First-principles data

At the PBEsol level, ScInW2O8 (P-3m1) (at 6 GPa) shows a static permittivity of 11.5. At the PET-MAD-S 1.6 (machine-learned potential) level, fluorite cadmium difluoride (-0.75% uniaxial strain along [111]) shows an energy relative to the unstrained cell of 0.172 meV/atom and a uniaxial stress, positive in tension of -0.562 GPa. At the PBEsol+SOC level, GdIr2Ga2 (I4/mmm) (+1% uniaxial strain along [001]) shows a net moment of 1.41 μB per atom. At the r2SCAN+D3(BJ) level, SrPtTeO6 (P312) shows an energy of formation of -1.60 eV per atom. At the PBEsol level, HgCu4 (I4/m) (+2% uniaxial strain along [110], other dimensions held) shows a calculated band gap of 0.00 eV. At the MACE-MPA-0 (machine-learned potential) level, Pb4GeTe5 (I4/mmm) shows an elastic constant C44 of 11.91 GPa, a Poisson's ratio (Hill average) of 0.272, a longitudinal speed of sound in a polycrystal of 2.982 km/s, a transverse speed of sound in a polycrystal of 1.669 km/s and an elastic Debye temperature of 170.9 K. At the EAM (force field) level, gamma-CuTi-type TiAg (+2.4% uniaxial strain along [110], other dimensions held) shows an energy relative to the unstrained cell of 3.413 meV/atom and a uniaxial stress, positive in tension of 2.473 GPa. At the N12 level, Tl4H4TeSe3 (P1) shows a calculated band gap of 0.47 eV. According to SCAN, MgCdV2O7 (C2) (remark: doubtful: it includes the strain energy of another functional's geometry) has an energy of formation of -2.50 eV per atom. According to HISS, Nb2PdPt5 (C222) has a density of states within about 0.4 eV of the Fermi level of 0.324 states/eV per atom and an energy of mixing from NbPd3 and NbPt3 in the I4/mmm structure of -6.401 meV/atom. According to MACE-MPA-0 (machine-learned potential), InGaTe2 (I4/mcm) (-1% uniaxial strain along [100]) has a lowest optical phonon at the zone centre (negative if imaginary) of -31.24 cm⁻¹. At the r2SCAN level, Na2YSbSe4 (P2/m) shows a lowest optical phonon at the zone centre (negative if imaginary) of 35.92 cm⁻¹, a mean electronic relative permittivity of 7.502 and a long-wavelength refractive index (mean over directions) of 2.739. According to WC, InAl2NP2 (I-4m2) has a volume of 17.7 Å³ per atom. According to PBEsol+D3(BJ), Mg3SSe2 (Immm) has a volume of 18.9 Å³ per atom. According to r2SCAN, ZnCdN12 (P1) has a lowest optical phonon at the zone centre (negative if imaginary) of 51.46 cm⁻¹, a mean electronic relative permittivity of 2.931 and a long-wavelength refractive index (mean over directions) of 1.712. According to PBEsol, CaMo2O5 (P21/m) has a mean distance from the Mo site to its first shell of neighbours of 1.773 Å. According to PET-OMat-S (machine-learned potential), Li2BaSnTe2Se2 (Fmm2) (remark: without LO-TO splitting) has a top optical phonon of 326 cm⁻¹. At the HSE06 level, TaV2Mo5 (I4/mmm) shows a bulk modulus of 260 GPa. At the r2SCAN level, Sn4SeS3 (Cm) shows a volume of 31.5 Å³ per atom. At the HSE06 level, HfPtGa (P63/mmc) shows a density of states within about 0.2 eV of the Fermi level of 0.495 states/eV per atom. According to HSE06, BaZrAs2O8 (C2/m) has a volume of 16.3 Å³ per atom. According to evGW0@r2SCAN, KNbO3 (Amm2) (+2.25% shear strain between [001] and [100]) has a calculated band gap of 3.82 eV. According to r2SCAN, MgAg2GeS4 (I-42m) has a volume of 22.4 Å³ per atom. According to PET-MAD-S 1.6+D3(BJ) (machine-learned potential), HgMg5S4Te2 (R3) has a bulk modulus of 49 GPa.